## interstitially incorporated O₂ molecule in underdense amorphous InGaZnO₄ (density 5.24 g cm⁻³), site next to a void, relaxing at q = 0 to triplet O₂ with no O–metal bonds
HISS results
remark: a learned potential made the glass; not checked against measurements, and a related check on crystals missed; one site in one model; includes a lasting rearrangement of the glass
effective correlation energy U: -0.48 eV

## Si substituting for C close to the interface of SiO₂ with the polar 4H-SiC surfaces, 6.4 Å from the SiO₂/4H-SiC(0001) interface (Si face, interface 1), on the SiC side, site bonded to 4 Si
TASK results
remark: one site in one model; the same calculation in HSE06 missed its lab check
Hubbard U of the defect level, U_eff, with q = +1 as the middle charge state: 0.50 eV